## Ag2Nb3Se6Te (space group Amm2)
DFT (PBEsol) results
mean density of states in a window of roughly ±0.4 eV centred on E_F: 0.391 states/eV per atom

## ZnTe (space group F-43m), Re substituting for Zn, 1 in 16
OFR2 results
remark: doubtful: it includes the strain energy of another functional's geometry
ΔE_sub: 4.58 eV

## YSi2 (yttrium disilicide) (space group P6/mmm), (10-11) facet, 15.7 Å thin film
HISS results
calculated band-gap energy: 0.00 eV
measured: bulk YSi2 (phase not stated): band gap 0 eV (metallic, no gap)

## Ni3Ta (space group P63/mmc)
HSE06 hybrid DFT results
mean density of states in a window of roughly ±0.4 eV centred on E_F: 0.314 states/eV per atom

## NiPt9Ta2 (space group P4/mmm), neutral missing Ta atom, supercell of 24 atoms
PBEsol+DMFT results
long-time d-shell moment in the paramagnet (maximum over sites): 0.734 Bohr magnetons
max. instantaneous d moment: 1.106 Bohr magnetons

## Fe11RuSi2 (space group R3m), far pair
r2SCAN+rVV10 results
mean density of states in a window of roughly ±0.4 eV centred on E_F: 0.612 states/eV per atom
spin polarization around the Fermi energy: -31.43 %
total spin magnetic moment of the cell: 57.2 Bohr magnetons
highest spin magnetic moment among all atomic sites: 2.758 Bohr magnetons

## AlF5KRb (space group Pmmm), neutral missing Al atom, supercell of 32 atoms
r2SCAN meta-GGA results
total spin magnetic moment of the cell: 3 Bohr magnetons
highest spin magnetic moment among all atomic sites: 0.612 Bohr magnetons

## VTiCN (space group R3m), P substituting for N (next to 6 Ti), 1 in 8
PBEsol+DMFT results
long-time d-shell moment in the paramagnet (maximum over sites): 0.240 Bohr magnetons
max. instantaneous d moment: 1.780 Bohr magnetons

## Y2Rh2Au (space group P4/mbm), (100) surface, 10.7 Å film
TM results
electron work function: 3.26 eV

## F6RaSr2 (space group I4/mmm)
r2SCAN meta-GGA results
remark: doubtful
harmonic average of the effective mass of holes over crystal directions: 3.408 m0

## AlSb (aluminum antimonide) (space group P42/mnm), (101) facet, 11.3 Å thin film
SOGGA results
calculated min. direct gap: 1.211 eV
measured: bulk AlSb (F-43m): smallest direct gap 2.3 eV (300 K)

## NiSi2Ta2 (space group C2/m)
DFT (PBEsol) results
elastic Debye temperature θ_D: 479.9 K

## IrNi2Rh (space group I-4m2), Pd dopant on a Rh site, substituted fraction x = 1/9
DFT (PBEsol) results
ΔE_sub: 0.45 eV

## CdMg6O8Zn (space group Cmmm), Cu dopant on a Mg site (site 2 of 2), substituted fraction x = 1/12
DFT-LDA results
remark: doubtful: it includes the strain energy of another functional's geometry
ΔE_sub: 4.67 eV

## AgLaSeTe (space group R-3m), neutral missing Ag atom, 32-atom supercell, elemental reference states
r2SCAN+D4 results
formation energy E_f: 0.78 eV

## AgCl2Cs (space group Cmcm), (001) facet, 8.3 Å thin film
DFT (PBEsol) results
ionization potential: 5.41 eV

## La2Rh (space group R-3m), (11-20) facet, 10.6 Å thin film
r2SCAN+SOC results
electron work function: 2.92 eV

## AsRuSe (space group P21), (001) facet, 8.5 Å thin film
DFT-LDA results
remark: doubtful: it includes the strain energy of another functional's geometry
surface energy per unit area: 1.24 J/m2

## OSc6Zr2 (space group C2/m), (100) facet, 11.6 Å thin film
HSE06 hybrid DFT results
mean density of states in a window of roughly ±0.2 eV centred on E_F: 0.654 states/eV per atom

## InS2Sc4 (space group P21/m)
DFT (PBEsol) results
mean density of states in a window of roughly ±0.4 eV centred on E_F: 0.633 states/eV per atom

## ordered In0.5Ga0.5Se (space group Imm2), isolated sheet, 2 monolayers
DFT-LDA results
CBM depth below vacuum: 4.54 eV

## Cu2TeY2 (space group P-6m2), Mn dopant on a Cu site (site 2 of 2), x_Mn = 5.56%
HISS results
remark: doubtful
total spin magnetic moment of the cell: 7.531 Bohr magnetons

## gamma-indium monoselenide (space group R3m)
PBEsol+D3 results
average volume per atom: 28.8 Å³ per atom

## alpha-titanium trichloride, isolated sheet, 2 monolayers
r2SCAN+D3(BJ) results
ionization potential: 5.62 eV

## zinc-blende InP (space group F-43m), Sc substituting for In, 1 in 16
MACE-MPA-0 (machine-learned potential) results
ΔE_sub: -1.28 eV

## epsilon-dititanium nitride (space group P42/mnm), Ce dopant on a Ti site, x_Ce = 25%
DFT (PBEsol) results
mean density of states in a window of roughly ±0.4 eV centred on E_F: 1.185 states/eV per atom

## As2GeNi5, slab cut parallel to the (001) plane, thickness t ≈ 11 Å (ordered-cell indices), Sb substitution at the outermost As sites
HSE06 hybrid DFT results
calculated band-gap energy: 0.00 eV

## YAlGe (space group I4/mmm), neutral Ge-on-Al antisite, 30-atom cell, from the pure elements
DFT (PBEsol) results
formation energy E_f: 0.39 eV

## AcAsOZn (space group P4/nmm)
HSE06 hybrid DFT results
length of lattice vector a: 4.183 angstrom
c-axis lattice parameter: 9.336 angstrom
ρ_calc: 7.794 g/cm³
average nearest-neighbour interatomic distance: 2.518 angstrom
minimum distance between any two atoms: 2.454 angstrom

## TaTiMoPt (space group I4/mmm)
DFT (PBEsol) results
mean density of states in a window of roughly ±0.4 eV centred on E_F: 0.717 states/eV per atom
G_Hill: 79.78 GPa
E_VRH: 214.3 GPa
highest Gamma-point phonon wavenumber of the calculated cell: 290.5 cm-1
ΔE_mix vs. P4/mmm Ti2MoPt and P4/mmm Ta2MoPt: -19.72 meV/atom
Hill-averaged Poisson ratio: 0.344

## Mg5Ni (space group P4/mmm), (110) facet, 8.8 Å thin film
r2SCAN+rVV10 results
surface energy per unit area: 1.04 J/m2

## Hf3SSeTe4 (space group P3m1), neutral missing Te atom (site 3 of 4), 36-atom supercell, elemental reference states
rev-vdW-DF2 results
remark: doubtful: it includes the strain energy of another functional's geometry
formation energy E_f: 3.46 eV